First-principles data

low-density non-crystalline InGaZnO4 (mass density 5.24 g/cm³), Ga atom (bonded to 4 O; 2.53 Å from the defect) at an O vacancy (charge +2; the missing O was bonded to 2 Ga and 2 Zn; nearest metals Zn at 1.8 Å, Zn at 2.5 Å, Ga at 2.5 Å, Ga at 2.6 Å and Zn at 3.5 Å) by LAK on r2SCAN geometries (remark: such values missed their lab check; a learned potential made the glass; includes a lasting rearrangement of the glass) -> ⁷¹Ga quadrupole coupling C_Q (eQV_zz/h) -22.9 MHz